DFT results

compound & symmetry & case & theory & result & lab value \\
\hline
tetragonal intermetallic TaNi$_{2}$Ga & P4/mmm & - & DFT (PBEsol) & resistivity times mean free path, ρλ (mean over directions) 7.128 10⁻¹⁶ Ω m²; resistivity times mean free path, ρλ (in the basal plane) 6.018 10⁻¹⁶ Ω m²; resistivity times mean free path, ρλ (along c) 11.30 10⁻¹⁶ Ω m²; Poisson's ratio (Hill average) 0.343; longitudinal speed of sound in a polycrystal 5.021 km/s; transverse speed of sound in a polycrystal 2.457 km/s & - \\
orthorhombic intermetallic MoNi & Pmma & fixed MoPt cell & DFT (PBEsol) & density of states within about 0.2 eV of the Fermi level 1.073 states/eV per atom; mean Fermi velocity 2.750 10⁵ m/s & - \\
Pt5IrGe2Si & Amm2 & - & r2SCAN meta-GGA & electron-phonon coupling constant λ 0.358; electrons' mean free path at 300 K 7.558 nm & - \\
rhombohedral CaGeO$_{3}$ & R$\bar{3}$ & - & r2SCAN meta-GGA & static dielectric constant 11.4 & CaGeO3 (phase not stated): static permittivity 8.9 (ceramic, at 10 GHz) \\